First-principles data

a Ge vacancy near the interface of HfO2 on Ge(001), 3.2 Å into the Ge from interface 1, the upper (001) face of Ge against HfO2, at a site bonded to 4 Ge | HSE06 (remark: one site in one model; one charge is only metastable; includes a wider rearrangement of the stack; not converged with the cell's size; an unsure charge correction; this method missed its lab check; includes rebonding) | ΔQ (+1/-1) 40.6 amu^½ Å
zirconium diboride in P6/mmm, Sb diffusing by the vacancy mechanism, at a Zr lattice site with a paired Zr vacancy, rich limits bounded by the pure elements or by spontaneously forming vacancies, no competing compounds included | r2SCAN (remark: this method missed its lab check; may not be converged with the cell's size; an upper bound; diffusion in real samples may be far faster) | diffusion activation energy at the equilibrium vacancy concentration under Zr-rich conditions 9.35 eV | diffusion activation energy at the equilibrium vacancy concentration under B-rich conditions 6.15 eV
alpha-aluminum oxide, nearest-neighbor Si_Al–N_O pair, charge -1, spin 1/2, about C1 symmetry, nucleus: O with 3 Al at 1.77 to 1.89 Å, 2.49 Å from the atom with the most spin | HSE06 (remark: this charge is never the stable one) | site-projected net spin of p character (PAW sphere) 0.057 electrons
Ta5N6 in P6_3/mcm, Ag diffusing interstitially | r2SCAN | Bader atomic charge of silver in the transition-state configuration 0.47 e | magnetic moment of Ag at the transition state 0 μ_B | relaxation volume at the saddle point 18.5 Å³ | shortest Ag-N interatomic distance at the saddle point 2.02 angstrom
polar orthorhombic (Pca21) Hf0.5Zr0.5O2 with Ti on 12.5% of the cation sites, (111) layer under equibiaxial strain of 0%, one Hf14Zr14Ti4O64 special quasi-random cell, domain-wall-free switching through Pbcm with oxygen displaced across the cation layers | LDA (remark: not checked against measurements) | polarization reversal barrier 118.5 meV per formula unit | energy of the switched state relative to the initial state, with the dopant sites unchanged 0.3 meV per formula unit | spontaneous polarization P_s (half the switched charge along c) 67.3 μC/cm2
the reaction Ru(Me-amd)2(CO)2(g) + 1/2 SiH(CH3)3(g) → Ru(s) + 1/2 Si(CH3)3(N(C(CH3)(NCH3))(CH3))(g) + 2 CH3NHCHCH2(g) + 2 CO(g) + 1/2 N2(g), Me-amd: N,N'-dimethylacetamidinate | rev-vdW-DF2 (remark: this method missed its lab check, putting depositions too far uphill) | Gibbs free energy of reaction at 200 °C and 1 bar partial pressure of each gas -0.11 eV
perovskite cell of 8 SrTiO3 units with co-substitution of 2 Sr by Ba and 2 Ti by Zr, single SQS, fully relaxed, space group Cc, pseudocubic a ≤ b ≤ c | PBEsol (remark: not checked against measurements; the cell is polar, so this may be a frozen ferroelectric's response; omits the quantum motion that keeps real SrTiO3 non-polar; includes local shifts around the defects) | ionic polarisation using formal charges 20.3 μC/cm2
bare Ni(111) slab, surface Ni atom (bonded to 9 Ni, and to Cl and Mo of the adsorbate; 0.1 Å above the adsorbate-free surface's top heavy atom; one of 2 alike) beside the adsorbed product of the step MoCl5 → MoCl4* + Cl*, surface coverage 1.20 nm⁻² | r2SCAN+rVV10 (remark: the product may have lower forms) | minimum bond distance r_min(Ni–Ni) 2.44 angstrom | largest bonded Ni–Ni distance 2.55 angstrom | Ni–Cl bond length to the adsorbate 2.30 angstrom | Ni–Mo bond length to the adsorbate 2.78 angstrom
gaseous SiHMe, name: hydrido(methyl)silicon | binary-encounter-Bethe (BEB) theory on G0W0 levels//ωB97X-D3(BJ) (remark: not checked against measurements) | total electron-impact ionization cross section Q_ion(70 eV) 7.67 Å² | total electron-impact ionization cross section Q_ion(100 eV) 7.11 Å² | total electron-impact ionization cross section Q_ion(200 eV) 5.26 Å² | total electron-impact ionization cross section Q_ion(500 eV) 2.93 Å² | total electron-impact ionization cross section Q_ion(1000 eV) 1.74 Å²
product complex of the gas-phase ligand exchange Mo(CH2CHCH2)Cp(CO)2 + TiCl4 → MoCpCl(CO)2 + Ti(CH2CHCH2)Cl3, S = 0 | PW6B95-D3(BJ)//ωB97X-D3(BJ) (remark: not checked against measurements) | enthalpy change from the free reactants at 298 K 27.1 kJ mol⁻¹
solid Y(C12H19N2)3 (C12H19N2 has SMILES CC(C)N=C(C#CC1CC1)[N-]C(C)C), molecular crystal, P-1, Z = 2 per primitive cell, hypothetical packing taken from the Ho analogue, ordered model of a disordered structure | rev-vdW-DF2 | average Y-N bond distance 2.374 angstrom | closest approach of carbon and hydrogen atoms in different molecules 2.67 angstrom | closest intermolecular H···H contact 2.14 angstrom | closest intermolecular C···C contact 3.45 angstrom
HfO2 in Pca21, Si on Hf's site next to a vacancy of O, charge +1, spin 1/2, on the O site with 4 Hf at a mean 2.18 Å, about C1 symmetry, nucleus: Si with 5 O at 1.74 to 1.86 Å, part of the defect, 3.77 Å from the atom with the most spin | HSE06 (remark: the electron may be partly the host's own; the isotropic part lacks core polarization) | A_iso(²⁹Si) -6.85 MHz | ²⁹Si anisotropic HFCC A_aniso (A∥ = A_iso + 2A_aniso) -0.38 MHz
interstitial F in amorphous In-Zn oxide (In:Zn = 1:3), at a site where it rests at charge -1 as a fluoride ion, with F bonded to Zn at 2.03 Å, Zn at 2.05 Å, Fermi level at the conduction band minimum, against ½F2 | HSE06 (remark: a learned potential made the glass; not checked against measurements; one site in one model) | charged-state formation energy (q = -1) -2.84 eV
gallium antimonide, nearest-neighbor H_i–H_i pair, charge 0, C1 but nearly Cs symmetry, local vibrational mode: the 4th highest of 4, mainly a rattling of the whole H2 molecule | r2SCAN | mode frequency (harmonic) 580 1/cm | harmonic frequency with both H atoms of the defect replaced by D 413 1/cm
adsorbate-free Au(111) surface, ordered monolayer of the phosphonic acid C18H39O3P (R-PO(OH)2 → RPO3* + H2, R = octadecyl) | BEEF-vdW on rev-vdW-DF2 geometries (remark: this kind of calculation missed its lab check; without the herringbone reconstruction) | energetically most favorable coverage on a per-molecule basis (out of 3.43, 3.92 and 4.58) 3.43 molecules/nm²
low quartz (silica), point defect B_i, net spin moment: 1 μB for charge +2, 0 μB for charge +1, metastable defect configuration for charge +2 | HSE06 (remark: one charge is never the lowest (negative U); such barriers missed their lab check, and real ones can be far lower) | electron capture barrier from Marcus theory (initial charge state +2) 2.45 eV | E_b,p (classical, CC diagram, q = +1 before capture) 0.07 eV | Marcus activation energy for hole capture by the defect in charge state +1 0.10 eV